DFT results

Crystal, Symmetry, Case, Theory, Remark, Result
CO adsorbed on bare MgO(100), -, "coverage 0.71 per nm², intact", r²SCAN+rVV10, -, shortest bond from adsorbate C to surface Mg 2.40 Å; largest change in C-O bond length on adsorption 0.001 Å
amorphous InGaZnO4 of low density (4.75 g/cm³), -, "O atom (bonded to 2 In and 1 Ga; 2.50 Å from the defect) at interstitial H (charge -1; as H on metal; nearest metals Ga at 1.7 Å, In at 2.0 Å, In at 2.4 Å, In at 3.2 Å and Ga at 3.4 Å)", r²SCAN, such values missed their lab check; a learned potential made the glass; usually not the lowest form at this charge, quadrupole coupling C_Q of ¹⁷O -3.96 MHz; field-gradient asymmetry η 0.39
"hydroxylated monoclinic HfO2(-111), with 2.3 terminal OH and 2.3 bridging OH per nm²", -, "reaction O-MoO2Cl* + H2O → O-MoO2(OH)* + HCl (co-reactant's ligand exchange; following O-H* + MoO2Cl2 → O-MoO2Cl* + HCl; the grafted Mo is bonded to two O of the surface), 1.31 nm² cell", HSE06-D3(BJ)//r²SCAN+rVV10, r2SCAN+rVV10 missed its lab check on barriers; a higher saddle may lie on the way; the barrier may be largely the molecule's release from another site, activation barrier (from the adsorbed state) 1.75 eV; transition-state energy (relative to the separated reactants) 0.36 eV; reverse barrier (from the adsorbed products) 0.33 eV
NiSi, Pnma, "randomly placed Ni vacancies, 3.1 per 100 lattice sites, or 6% of the Ni sites", r²SCAN on PBEsol geometries, -, rough share of the projected density of states at the Fermi level (on Ni) 79 %; rough share of the projected density of states at the Fermi level (on Si) 21 %
amorphous Ga2O3, -, "Ga atom (neighbours O at 1.83, 1.85, 1.86 and 1.88 Å; nearest metal Ga at 2.94 Å; 3.86 Å from the defect) at an O vacancy holding two H (charge +1; as one H on metal and a hydroxyl; the missing O was bonded to 3 Ga; nearest metals Ga at 1.9 Å, Ga at 1.9 Å, Ga at 2.5 Å, Ga at 3.3 Å and Ga at 3.5 Å)", HSE06 on r²SCAN geometries, not checked against measurements; a learned potential made the glass; this method's Ga and In couplings were 30 to 70% too small in two measured radicals; the isotropic part lacks core polarization; this form is never the stable one in HSE06, isotropic ⁶⁹Ga hyperfine coupling 100 MHz; principal ⁶⁹Ga hyperfine value (smallest in size) 96.0 MHz; principal ⁶⁹Ga hyperfine value (middle in size) 96.0 MHz; principal ⁶⁹Ga hyperfine value (largest in size) 107 MHz
initially clean Al(111) after adsorption of 4.8 F atoms per nm², -, 0.83 nm² cell, r²SCAN+rVV10, "a rebuilt layer, which a real surface needn't reach; from a provisional projection", "mean F-Al ICOHP (added F bonded to 2 Al, with at least one of those over 0.6 Å above it) -4.50 eV; mean F-Al bond order ICOBI (added F bonded to 2 Al, with at least one of those over 0.6 Å above it) 0.35"
polar orthorhombic (Pca21) ZrO2 with Lu on 6.25% of the cation sites and compensating vacancies on 1.56% of the O sites, -, "stress-free, one quasi-random Zr30Lu2O63 cell, uniform polarization reversal through the tetragonal structure", r²SCAN, not checked against measurements, "switching barrier 30.1 meV per formula unit; energy of the reversed state relative to the start, with the dopants left in place 8.7 meV per formula unit; spontaneous polarization (half the charge switched along c) 47.1 μC/cm²"
wurtzite CdS, "P6_3mc, hexagonal", "N at an interstitial site (N(i)), with the pure elements as reservoirs", HSE06, a lower state may be missing; not checked against measurements, formation energy with Fermi level in mid gap 3.55 eV; most stable charge with Fermi level in mid gap 1 e; formation energy with Fermi level at valence band top (charge +2) 2.34 eV; formation energy with Fermi level at valence band top (charge +1) 2.44 eV; formation energy with Fermi level at valence band top (charge 0) 3.80 eV; formation energy with Fermi level at valence band top (charge -1) 5.91 eV
TiSi, "Pnma, orthorhombic", "O hopping between interstitial positions, in the fastest direction, along [010], under 1 bar each of H2O and H2, as if the solution stayed dilute and no compound formed", RPBE + harmonic transition-state theory on rescaled r²SCAN geometries and vibrations, not checked against measurements, log10 of the permeability in atoms/(m s) (100 °C) -6.7; log10 of the permeability in atoms/(m s) (400 °C) 5.2; log10 of the permeability in atoms/(m s) (800 °C) 10.9
OH* → H* + O* on Ni-terminated δ-Ni2Si(100) (b < a < c setting), -, -, harmonic transition-state theory on RPBE//rev-vdW-DF2, -, "log10 of the forward rate constant in s⁻¹ (200 °C) 1.3; log10 of the forward rate constant in s⁻¹ (300 °C) 3.4; log10 of the forward rate constant in s⁻¹ (400 °C) 4.8; log10 of the backward rate constant in s⁻¹ (300 °C, per site at unit coverages) 3.5"
cluster of 4 W atoms on the clean Ti termination of TiN(111), -, lowest flat-lying form, PBEsol, includes a change of the slab's own moment; the slab's magnetism may be an artefact, shortest W-W distance within the cluster 2.45 Å; shortest distance to a surface Ti atom 2.57 Å; net Bader charge on the cluster -2.16 e; net Hirshfeld spin moment on the cluster 0.0 μB; adhesion energy against the free cluster frozen in this shape (positive if bound) 14.80 eV
reaction 3 Al(CH3CH(CH2)CH3)3(g) + Ir(CH2CHCH2)(CO)3(g) → IrAl3(s) + 9 CH3C(CH2)CH3(g) + 3/2 C2H2(g) + 3 CO(g) + 11/2 H2(g), -, -, RPBE//rev-vdW-DF2, "this method missed its lab check, putting depositions too far uphill", electronic reaction energy 6.56 eV; reaction free energy with each gas at 1 bar (200 °C) -5.52 eV; reaction free energy with each gas at 1 bar (300 °C) -7.67 eV; reaction free energy with each gas at 1 bar (400 °C) -9.83 eV
"hydroxylated anatase TiO2(001), with 4.7 terminal OH per nm²", -, "etch step HF(g) → F (on 1 Ti) + H (on 1 O) (HF splitting its H-F bond, starting over Ti and O), 1.28 nm² cell", transition-state theory on RPBE//r²SCAN+rVV10, not checked against measurements, "log10 of the rate of crossing the barrier in s⁻¹ (from the gas at 1 Torr, per free site, 250 °C) 0.7; log10 of the rate of crossing the barrier in s⁻¹ (from the gas at 1 Torr, per free site, 600 °C) 1.7"
[VO3F]2- in aqueous media, -, "tetrahedral, singlet", ωB97M-V/SMD//B3LYP-D4 with 12 explicit outer waters, -, total intrinsic atomic orbital charge on the outer waters -0.54 e
the reaction Ti(CH3C(CH2)CH3)I3* → TiI3* + CH3C(CH2)CH3* on Al-terminated Al3Ti(110), -, -, harmonic transition-state theory on rev-vdW-DF2, this method missed its lab check on barriers; the saddle has no imaginary mode on a rigid slab, "log10 of the forward rate constant in s⁻¹ (200 °C) 10.3; log10 of the forward rate constant in s⁻¹ (300 °C) 10.8; log10 of the forward rate constant in s⁻¹ (400 °C) 11.2; log10 of the backward rate constant in s⁻¹ (300 °C, per site at unit coverages) 7.1"
the aqueous cleavage of the Hf-O bond of Hf(OH)3-OSi(OH)3 (a cluster model of a silicate of Hf) by water, -, "3 further explicit waters, in pure water, hydrolysis", ωB97M-V/SMD//B3LYP-D4, "this method missed its lab check; the metal has fewer neighbors than in many solids, so may react far more easily than its film; the metal may hold too few waters; ωB97M-V's barriers on metals are below measured ones; forms with a further bridge, which can be much lower, were left out", gas-phase electronic part of the Gibbs energy barrier at 25 °C 74.5 kJ/mol; continuum solvation part of the Gibbs energy barrier at 25 °C -17.3 kJ/mol; zero-point part of the Gibbs energy barrier at 25 °C -4.6 kJ/mol; thermal enthalpy part of the Gibbs energy barrier at 25 °C -2.9 kJ/mol; entropic (-TΔS) part of the Gibbs energy barrier at 25 °C 4.8 kJ/mol
RuCpEt(CO)2 adsorbed on α-cristobalite SiO2(101) with 4.9 single silanols per nm², -, "coverage 0.61 per nm², intact", ωB97M-V//r²SCAN+rVV10, the same calculation in r2SCAN+rVV10 missed its lab check, adsorption energy (negative if bound) -0.77 eV
zinc-blende InAs, F-43m, "interstitial Au, with the pure elements as reservoirs", r²SCAN+rVV10 with HSE06 band edges, a lower state may be missing; not checked against measurements, formation energy with Fermi level in mid gap 1.28 eV; most stable charge with Fermi level in mid gap 1 e
[Cu(C3H6NO3)(H2O)4]⁺ dissolved in water, -, "octahedral, doublet, ligand bound by 1 amine N and 1 carboxyl O, protonated at alcohol O; ligand, in any protonation state: L-serinate", ωB97M-V/SMD//B3LYP-D4 with no outer waters, -, HOMO energy -9.959 eV; LUMO energy (may be a diffuse state) -0.456 eV; continuum solvation energy -397.6 kJ/mol; dipole moment (about the center of mass) 16.75 D
Ta single atom + V_S(top) in free-standing 1T-PtS2 monolayer, -, -, r²SCAN+rVV10, "not checked against measurements; may not be converged; a trap on the path costs more to leave; from below, a trap on the path costs more to leave; assumes that the spin changes freely", barrier to pass through the sheet from where it lands (from above) 3.66 eV; barrier to pass through the sheet from where it lands (from below) 0.08 eV
two-atom system of uncharged Sn and Os in free space, -, "lowest electronic state found, spin-unrestricted", scalar-relativistic MP2, unlike r2SCAN's, net number of unpaired spins (2 Å apart) 0.00; net number of unpaired spins (2.2 Å apart) 0.00
gas-phase electron-impact dissociative ionization e + CH2FCH=CH2 → H⁺ + CHFCHCH2 + 2e, -, parent molecule: 3-fluoropropene, PBE0-D3(BJ)//ωB97X-D3(BJ), -, thermochemical threshold energy at 0 K 16.97 eV
β-Si3N4(0001) with 6.0 NH2 and 6.0 NH per nm², -, "etch step (*N)2(*NH)Si(OH) + H2O(g) → (*N)2Si(OH)2···*NH2 (H2O adding across the Si-N back bond (to *NH), with a neighbouring group of the surface as the proton's relay), 1.50 nm² cell", transition-state theory on RPBE//r²SCAN+rVV10, r2SCAN+rVV10 missed its lab check on barriers, "log10 of the rate of crossing the barrier in s⁻¹ (from the gas at 1 Torr, per free site, 25 °C) -36.7; log10 of the rate of crossing the barrier in s⁻¹ (from the gas at 1 Torr, per free site, 250 °C) -20.5; log10 of the rate of crossing the barrier in s⁻¹ (from the gas at 1 Torr, per free site, 600 °C) -11.8; log10 of the rate constant of crossing the barrier in s⁻¹ (from the adsorbed state, 25 °C) -30.0; log10 of the rate constant of crossing the barrier in s⁻¹ (from the adsorbed state, 250 °C) -12.5"
Co, "P6_3/mmc, hexagonal", "substitutional Zn on the Co site at a prismatic ⟨a⟩ edge dislocation, Burgers vector 1/3⟨11-20⟩, line along [0001], glide plane (1-100), one defect per 8.2 Å of line", r²SCAN on RPBE geometries, this method missed its lab check in other metals; this method wrongly puts fcc cobalt below hcp, binding energy to the dislocation (positive if they attract) 0.65 eV
cluster of 6 Mo atoms on Ir(111), -, unreacted with the surface, r²SCAN+rVV10, this method missed its lab check, energy of the heaped or upright form less the flat-lying form 0.83 eV
a-InGaZnO (In:Ga:Zn = 5:1:6), -, "O atom (bonded to 2 In and 2 Zn; 3.64 Å from the defect) (the higher in coupling of 2 such) at an O vacancy holding one H (charge -1; as H on metal; the missing O was bonded to 1 In, 1 Ga and 1 Zn; nearest metals In at 1.7 Å, In at 2.0 Å, In at 2.3 Å, Zn at 2.3 Å and Zn at 3.7 Å)", HSE06 on r²SCAN geometries, "such values missed their lab check; a learned potential made the glass; the structure isn't a minimum in HSE06; metals trap two of the electrons, and in HSE06 such forms are almost never as stable as charge +1", quadrupole coupling C_Q of ¹⁷O -3.39 MHz
a-InGaZnO (In:Ga:Zn = 2:2:1), -, "O atom (bonded to 1 In, 1 Ga and 1 Zn at 1.81 to 2.05 Å), defect-free, quenched sample 3", LAK on r²SCAN geometries, such values missed their lab check; a learned potential made the glass, quadrupole coupling C_Q of ¹⁷O 5.65 MHz
ionizing collision of an electron with a free WI molecule yielding W + I⁺ + 2e, -, -, B2GP-PLYP-D3(BJ)//ωB97X-D3(BJ), "not checked against measurements; includes a large, rough spin-orbit shift; a ground state's spin is unsure", thermochemical threshold energy at 0 K 13.38 eV
bare W(110), -, "surface W atom (bonded to 10 W, and to C and S of the adsorbate; 0.1 Å above the adsorbate-free surface's top heavy atom) beside reacted thiophene (split into C4H4 (on W) and S (on W)), coverage 0.88 per nm²", PBEsol ΔSCF on r²SCAN+rVV10 geometries, "its lab check passed, but had no case like this; other products may be lower", "core-level W 4f7/2 binding energy (from the Fermi level, calibrated to one measured line) 31.31 eV; core-level W 4f7/2 binding-energy shift (relative to the substrate's own line) -0.08 eV"
O interstitial in amorphous In-Ga-O (In:Ga = 2:1), -, "at a site where it rests at charge 0 as a peroxide ion, with O bonded to In at 2.15 Å, In at 2.15 Å, and O bonded to Ga at 1.93 Å, In at 2.30 Å, Fermi level at the conduction band minimum, against ½O2", r²SCAN, "a learned potential made the glass; not checked against measurements, and a related check on crystals missed; a single hole may be bound too weakly; one site in one model", formation energy (charge -1) 0.95 eV
amorphous In-Ga-Zn oxide (In:Ga:Zn = 3:1:1), -, "Ga atom (bonded to 5 O at 1.87 to 2.16 Å), defect-free, quenched sample 4", HSE06 on r²SCAN geometries, such values missed their lab check; a learned potential made the glass, quadrupole coupling C_Q of ⁷¹Ga -14.5 MHz
CCHCHCHCCC on Mo(110), -, -, optB88-vdW//rev-vdW-DF2, the same calculation in rev-vdW-DF2 missed its lab check, formation energy (against CH4(g) and H2(g)) 6.09 eV